Simulation summary

alpha-Al2O3 (R-3c), vacancy of Al, charge 0, spin 3/2, about C3 symmetry, nucleus: Al with 6 O at 1.82 to 1.98 Å, 1.93 Å from the atom with the most spin, mean of 3 alike by r2SCAN on HSE06 geometries (remark: the ground state is unsure) => aluminum-27 nuclear quadrupole coupling eQV_zz/h 3.06 MHz, spin-up minus spin-down electron count in the atom's Voronoi cell -0.005 electrons
2H-AlN, complex of H at an interstitial site and C replacing N, charge +1, spin 1/2, about Cs symmetry, nucleus: Al with 3 N at 1.83 to 1.88 Å, 1 H at 1.97 Å and 1 C at 2.03 Å, 2.03 Å from the atom with the most spin, mean of 2 alike by DD-PBE0 on HSE06 geometries => aluminum-27 nuclear quadrupole coupling eQV_zz/h 8.19 MHz, spin-up minus spin-down electron count in the atom's Voronoi cell 0.010 electrons